## YTiB4 [Immm], same cell size and shape as YZrB4
HISS results
density of states within about 0.2 eV of the Fermi level: 0.184 states/eV per atom

## AlCoF6 [R-3]
HLE17 results
density of states within about 0.2 eV of the Fermi level: 0.620 states/eV per atom
spin polarisation near the Fermi level: -100 %
largest spin moment on one atom: 3.121 μB

## Pb3Ge5 [Amm2], same cell size and shape as Sn3Ge5
TPSS results
density of states within about 0.2 eV of the Fermi level: 0.166 states/eV per atom

## Sn2C3Si3 [R3m]
revTPSS results
density of states within about 0.2 eV of the Fermi level: 0.219 states/eV per atom

## WMo2 [P-1], (010) biaxial strain, ε = -3%
DFT (PBEsol) results
density of states within about 0.2 eV of the Fermi level: 0.576 states/eV per atom
energy relative to the unstrained cell: 45.89 meV/atom
mean in-plane stress, positive in tension: -16.32 GPa

## beta-MoGe2 [I4/mmm]
rMS-RPBEl results
density of states within about 0.2 eV of the Fermi level: 0.188 states/eV per atom
mean Fermi velocity: 4.069 10⁵ m/s

## TiW5Si4 [P4/mmm]
DFT (PBEsol) results
density of states within about 0.2 eV of the Fermi level: 0.774 states/eV per atom

## Nb5Pd [Cmmm], (010) biaxial strain, ε = +1%
DFT (r2SCAN) results
density of states within about 0.2 eV of the Fermi level: 0.838 states/eV per atom
energy relative to the unstrained cell: 2.837 meV/atom
mean in-plane stress, positive in tension: 2.508 GPa

## NbVW [P-3m1], +1.8% shear strain between [0001] and [1-100]
DFT (LDA) results
density of states within about 0.2 eV of the Fermi level: 1.118 states/eV per atom
energy relative to the unstrained cell: 1.018 meV/atom
shear stress: 1.251 GPa

## La3AlO [Pm-3m]
LDA+SOC results
density of states within about 0.2 eV of the Fermi level: 0.642 states/eV per atom

## Y2PtAu [Amm2], same cell size and shape as Y2PtCu
hybrid DFT (HSE06) results
density of states within about 0.2 eV of the Fermi level: 0.466 states/eV per atom
mean Fermi velocity: 5.802 10⁵ m/s

## TiPtAuLi [I-4m2], same cell size and shape as TiPtAuCu
AM05 results
remark: doubtful: the average over energy may be far from the value at the Fermi level itself, and can even change the other way
density of states within about 0.2 eV of the Fermi level: 0.460 states/eV per atom